First-principles data

[r²SCAN+rVV10] C4H4CaO6 (C2/c): electron density-of-states effective mass = 8.4 m_0, effective DOS Nc (T = 300 K) = 6.1e+20 cm^-3, energy separation to the next conduction band = 0.00 eV, mh* = 5.0 m_0, valence-band density-of-states effective mass = 6.5 m_0, valence band effective density of states Nv at 300 K = 4.1e+20 cm^-3
[r2SCAN] La2OS2 (#72): electron density-of-states effective mass = 0.50 m_0, effective DOS Nc (T = 300 K) = 8.9e+18 cm^-3, energy separation to the next conduction band = 1.41 eV, mh* = 1.0 m_0, valence-band density-of-states effective mass = 1.9 m_0, valence band effective density of states Nv at 300 K = 6.7e+19 cm^-3
[r²SCAN+rVV10] Cs4AtBr3 (#65): electron density-of-states effective mass = 0.36 m_0, effective DOS Nc (T = 300 K) = 5.3e+18 cm^-3, energy separation to the next conduction band = 0.50 eV, mh* = 3.2 m_0, valence-band density-of-states effective mass = 5.0 m_0, valence band effective density of states Nv at 300 K = 2.8e+20 cm^-3
[r2SCAN] Bi2Mo3O12 (P21/c): electron density-of-states effective mass = 3.7 m_0, effective DOS Nc (T = 300 K) = 1.8e+20 cm^-3, energy separation to the next conduction band = 0.00 eV, mh* = 2.0 m_0, valence-band density-of-states effective mass = 3.1 m_0, valence band effective density of states Nv at 300 K = 1.4e+20 cm^-3
[r²SCAN+rVV10] VS2 (#187): electron density-of-states effective mass = 7.6 m_0, effective DOS Nc (T = 300 K) = 5.2e+20 cm^-3, energy distance to the next-lowest conduction band with the same spin orientation = 0.60 eV, mh* = 1.5 m_0, valence-band density-of-states effective mass = 1.8 m_0, valence band effective density of states Nv at 300 K = 6.1e+19 cm^-3
[r2SCAN] Fr2RbPdF6 (#139): electron density-of-states effective mass = 18 m_0, effective DOS Nc (T = 300 K) = 1.8e+21 cm^-3, energy distance to the next-lowest conduction band with the same spin orientation = 0.50 eV, valence-band density-of-states effective mass = 27 m_0, valence band effective density of states Nv at 300 K = 3.5e+21 cm^-3, energy separation to the next valence band of the same spin = 1.15 eV
[r²SCAN+rVV10] CsSrI3 (#63): electron density-of-states effective mass = 0.69 m_0, effective DOS Nc (T = 300 K) = 1.4e+19 cm^-3, energy separation to the next conduction band = 0.12 eV, mh* = 2.4 m_0, valence-band density-of-states effective mass = 4.5 m_0, valence band effective density of states Nv at 300 K = 2.4e+20 cm^-3
[r2SCAN] Sc2CrNpO8 (Cmmm): electron density-of-states effective mass = 10 m_0, effective DOS Nc (T = 300 K) = 8.1e+20 cm^-3, energy distance to the next-lowest conduction band with the same spin orientation = 0.73 eV, mh* = 14 m_0, valence-band density-of-states effective mass = 10 m_0, valence band effective density of states Nv at 300 K = 8.4e+20 cm^-3
[r²SCAN+U] Mn2V2O7 (#14): electron density-of-states effective mass = 8.0 m_0, effective DOS Nc (T = 300 K) = 5.6e+20 cm^-3, energy distance to the next-lowest conduction band with the same spin orientation = 0.00 eV, mh* = 7.3 m_0, valence-band density-of-states effective mass = 5.8 m_0, valence band effective density of states Nv at 300 K = 3.5e+20 cm^-3
[r²SCAN+rVV10] Y3BiSe6 (#11): electron density-of-states effective mass = 2.2 m_0, effective DOS Nc (T = 300 K) = 8.1e+19 cm^-3, energy separation to the next conduction band = 0.05 eV, mh* = 1.2 m_0, valence-band density-of-states effective mass = 1.7 m_0, valence band effective density of states Nv at 300 K = 5.7e+19 cm^-3
[r2SCAN] Rb2UZrO6 (#225): electron density-of-states effective mass = 45 m_0, effective DOS Nc (T = 300 K) = 7.5e+21 cm^-3, energy separation to the next conduction band = 0.46 eV, mh* = 2.9 m_0, valence-band density-of-states effective mass = 25 m_0, valence band effective density of states Nv at 300 K = 3.1e+21 cm^-3
[r²SCAN+rVV10] KNaSc2Cl8 (#10): electron density-of-states effective mass = 8.2 m_0, effective DOS Nc (T = 300 K) = 5.9e+20 cm^-3, energy separation to the next conduction band = 0.45 eV, mh* = 6.0 m_0, valence-band density-of-states effective mass = 13 m_0, valence band effective density of states Nv at 300 K = 1.2e+21 cm^-3
[r²SCAN+rVV10] Rb3VTe2Se2 (#42): electron density-of-states effective mass = 1.3 m_0, effective DOS Nc (T = 300 K) = 3.7e+19 cm^-3, energy separation to the next conduction band = 0.10 eV, mh* = 1.0 m_0, valence-band density-of-states effective mass = 1.1 m_0, valence band effective density of states Nv at 300 K = 3.1e+19 cm^-3
[r²SCAN+rVV10] K3P11 (#60): electron density-of-states effective mass = 1.1 m_0, effective DOS Nc (T = 300 K) = 3.1e+19 cm^-3, energy separation to the next conduction band = 0.08 eV, mh* = 6.6 m_0, valence-band density-of-states effective mass = 8.5 m_0, valence band effective density of states Nv at 300 K = 6.2e+20 cm^-3
[r2SCAN] Ba2Ta2O7 (C2/m): electron density-of-states effective mass = 0.55 m_0, effective DOS Nc (T = 300 K) = 1e+19 cm^-3, energy separation to the next conduction band = 0.76 eV, mh* = 3.9 m_0, valence-band density-of-states effective mass = 5.6 m_0, valence band effective density of states Nv at 300 K = 3.3e+20 cm^-3
[r²SCAN+U+rVV10] SrMnBr4 (#66): electron density-of-states effective mass = 3.3 m_0, effective DOS Nc (T = 300 K) = 1.5e+20 cm^-3, energy distance to the next-lowest conduction band with the same spin orientation = 0.13 eV, mh* = 1.6 m_0, valence-band density-of-states effective mass = 5.4 m_0, valence band effective density of states Nv at 300 K = 3.2e+20 cm^-3
[r²SCAN+U] Ca3Cr2Si4O14 (#15): electron density-of-states effective mass = 12 m_0, effective DOS Nc (T = 300 K) = 1e+21 cm^-3, energy distance to the next-lowest conduction band with the same spin orientation = 0.00 eV, exchange splitting between the conduction band minima of the two spin channels = 0.03 eV, mh* = 6.0 m_0, valence-band density-of-states effective mass = 6.4 m_0
[r²SCAN+rVV10] LiTlNpSe3 (#63): electron density-of-states effective mass = 3.9 m_0, effective DOS Nc (T = 300 K) = 1.9e+20 cm^-3, energy distance to the next-lowest conduction band with the same spin orientation = 0.05 eV, exchange splitting between the conduction band minima of the two spin channels = 1.00 eV, mh* = 2.3 m_0, valence-band density-of-states effective mass = 2.5 m_0
[r2SCAN] Lu2PuO6 (Immm): electron density-of-states effective mass = 9.1 m_0, effective DOS Nc (T = 300 K) = 6.9e+20 cm^-3, energy distance to the next-lowest conduction band with the same spin orientation = 0.40 eV, mh* = 1.5 m_0, valence-band density-of-states effective mass = 2.4 m_0, valence band effective density of states Nv at 300 K = 9.5e+19 cm^-3
[r²SCAN+U] KIn2WF8 (#12): electron density-of-states effective mass = 2.8 m_0, effective DOS Nc (T = 300 K) = 1.2e+20 cm^-3, energy distance to the next-lowest conduction band with the same spin orientation = 0.73 eV, mh* = 1.0 m_0, valence-band density-of-states effective mass = 7.1 m_0, valence band effective density of states Nv at 300 K = 4.7e+20 cm^-3
[r²SCAN+rVV10] CH3N5 (#19): electron density-of-states effective mass = 3.7 m_0, effective DOS Nc (T = 300 K) = 1.8e+20 cm^-3, energy separation to the next conduction band = 0.00 eV, mh* = 11 m_0, valence-band density-of-states effective mass = 12 m_0, valence band effective density of states Nv at 300 K = 1.1e+21 cm^-3
[r²SCAN+U] NiSbO2 (C2221): electron density-of-states effective mass = 0.35 m_0, effective DOS Nc (T = 300 K) = 5.2e+18 cm^-3, energy distance to the next-lowest conduction band with the same spin orientation = 1.50 eV, mh* = 1.0 m_0, valence-band density-of-states effective mass = 3.4 m_0, valence band effective density of states Nv at 300 K = 1.6e+20 cm^-3
[r²SCAN+rVV10] NaZn2InTe4 (#121): electron density-of-states effective mass = 0.15 m_0, effective DOS Nc (T = 300 K) = 1.4e+18 cm^-3, energy separation to the next conduction band = 1.27 eV, mh* = 0.76 m_0, valence-band density-of-states effective mass = 1.6 m_0, valence band effective density of states Nv at 300 K = 5.3e+19 cm^-3
[r2SCAN] BaAuF4 (#140): electron density-of-states effective mass = 17 m_0, effective DOS Nc (T = 300 K) = 1.8e+21 cm^-3, energy distance to the next-lowest conduction band with the same spin orientation = 0.00 eV, mh* = 23 m_0, valence-band density-of-states effective mass = 18 m_0, valence band effective density of states Nv at 300 K = 1.9e+21 cm^-3